Simulation summary

Calculations on an O atom (bonded to 1 Ga and 2 Zn; 3.64 Å from the defect) at an O vacancy holding one H (charge -1; as H on metal; the missing O was bonded to 2 Ga and 1 Zn; nearest metals Ga at 1.7 Å, Zn at 1.8 Å, Ga at 2.5 Å, Zn at 3.1 Å and Zn at 3.3 Å) in amorphous Ga-Zn-O with Ga:Zn = 1:5 with LAK on r2SCAN geometries (remark: such values missed their lab check; a learned potential made the glass; metals trap two of the electrons, and in HSE06 such forms are almost never as stable as charge +1) yield a quadrupole coupling C_Q of ¹⁷O of 4.21 MHz.
With r²SCAN, we obtain for an O atom (bonded to 4 Zn; 3.25 Å from the defect) at an O vacancy (charge +2; the missing O was bonded to 1 Ga and 3 Zn; nearest metals Zn at 1.8 Å, Zn at 2.3 Å, Zn at 2.3 Å, Ga at 2.3 Å and Ga at 3.2 Å) in amorphous In-Ga-Zn oxide (In:Ga:Zn = 1:1:4) (remark: such values missed their lab check; a learned potential made the glass; includes a lasting rearrangement of the glass) a quadrupole coupling C_Q of ¹⁷O of -1.85 MHz and a field-gradient asymmetry η of 0.80.
Calculations on an O atom (bonded to 1 In, 1 Ga and 1 Zn; 2.79 Å from the defect) at an O vacancy holding one H (charge -1; as H on metal; the missing O was bonded to 2 In and 1 Ga; nearest metals Zn at 1.5 Å, In at 1.9 Å, Zn at 2.1 Å, Zn at 2.6 Å and Ga at 3.0 Å) in a-InGaZnO4 (cooling rate 270 K/ps) with r²SCAN (remark: such values missed their lab check; a learned potential made the glass; metals trap two of the electrons, and in HSE06 such forms are almost never as stable as charge +1; includes a lasting rearrangement of the glass) yield a quadrupole coupling C_Q of ¹⁷O of 6.15 MHz and a field-gradient asymmetry η of 0.36.
With LAK on r2SCAN geometries, we obtain for an O atom (bonded to 4 Zn; 2.99 Å from the defect) at interstitial H (charge +1; as a hydroxyl; nearest metals Ga at 2.4 Å, Zn at 2.4 Å, Zn at 2.4 Å, Zn at 2.7 Å and Zn at 2.9 Å) in amorphous Ga-Zn oxide (Ga:Zn = 1:2) (remark: such values missed their lab check; a learned potential made the glass; includes a lasting rearrangement of the glass) a quadrupole coupling C_Q of ¹⁷O of 2.29 MHz.
Calculations on an O atom (bonded to 1 In, 1 Ga and 2 Zn; 3.76 Å from the defect) at interstitial H (charge -1; as a hydroxyl; nearest metals Zn at 2.3 Å, Zn at 2.5 Å, In at 2.8 Å, In at 2.8 Å and Zn at 2.9 Å) in amorphous indium gallium zinc oxide with an atomic ratio of In:Ga:Zn = 3:1:2 with LAK on r2SCAN geometries (remark: such values missed their lab check; a learned potential made the glass; it may ionize in a larger cell; metals trap two of the electrons, and in HSE06 such forms are almost never as stable as charge +1) yield a quadrupole coupling C_Q of ¹⁷O of -3.02 MHz.
Calculations on an O atom (bonded to 3 In; 2.37 Å from the defect) at interstitial H (charge -1; as a hydroxyl; nearest metals Ga at 2.3 Å, In at 2.5 Å, In at 2.5 Å, In at 2.8 Å and Ga at 2.9 Å) in amorphous In-Ga-Zn oxide (In:Ga:Zn = 3:1:1) with r²SCAN (remark: such values missed their lab check; a learned potential made the glass; it may ionize in a larger cell; metals trap two of the electrons, and in HSE06 such forms are almost never as stable as charge +1; includes a lasting rearrangement of the glass) yield a quadrupole coupling C_Q of ¹⁷O of 5.68 MHz and a field-gradient asymmetry η of 0.20.
With LAK on r2SCAN geometries, we obtain for an O atom (bonded to 1 Ga and 2 Zn at 1.83 to 1.92 Å) in amorphous indium gallium zinc oxide with an atomic ratio of In:Ga:Zn = 1:1:2 (defect-free, quenched sample 6) (remark: such values missed their lab check; a learned potential made the glass) a quadrupole coupling C_Q of ¹⁷O of 4.48 MHz.
Calculations on an O atom (bonded to 1 In, 1 Ga and 1 Zn at 1.83 to 2.18 Å) in amorphous indium gallium zinc oxide with an atomic ratio of In:Ga:Zn = 4:2:3 (defect-free, quenched sample 3) with r2SCAN with semicore states (remark: such values missed their lab check; a learned potential made the glass) yield a quadrupole coupling C_Q of ¹⁷O of 3.46 MHz.